DFT results

* α-aluminium oxide, Zn_Al-Mg_Al, charge -1, spin 1/2, about C1 symmetry: PBEsol on HSE06 geometries (remark: HSE06, which gave the structure, may spread the hole too far) net spin on all the Al atoms 0.00 electrons, net spin on all the Mg atoms 0.00 electrons, net spin on all the O atoms 0.88 electrons, net spin on all the Zn atoms 0.13 electrons